Computed values

crystal  case  method  remark  total electron-impact ionization cross section Q_ion(10 eV) [Å²]  total electron-impact ionization cross section Q_ion(12 eV) [Å²]  total electron-impact ionization cross section Q_ion(15 eV) [Å²]  total electron-impact ionization cross section Q_ion(20 eV) [Å²]  total electron-impact ionization cross section Q_ion(30 eV) [Å²]  total electron-impact ionization cross section Q_ion(50 eV) [Å²]
gaseous Se(OH)(OtBu)  name: (tert-butoxo)(hydroxo)selenium  binary-encounter-Bethe (BEB) theory on Hartree-Fock orbitals with an ωB97M-V threshold  not checked against measurements  0.324  0.764  1.97  5.42  10.9  15.8
gaseous TeCl(NHMe)  name: chloro(methylamido)tellurium  binary-encounter-Bethe (BEB) theory on G0W0 levels//ωB97X-D3(BJ)  not checked against measurements  0.505  1.40  3.43  6.79  11.2  14.2
gaseous SiCl2(OH2)  name: aquadichlorosilicon  binary-encounter-Bethe (BEB) theory on G0W0 levels//ωB97X-D3(BJ)  not checked against measurements  0.147  0.663  2.46  5.48  9.49  12.5
gaseous MoH(CO)3  name: tricarbonylhydridomolybdenum  binary-encounter-Bethe (BEB) theory on G0W0 levels//ωB97X-D3(BJ)  not checked against measurements  0.569  1.47  2.79  5.82  10.4  14.3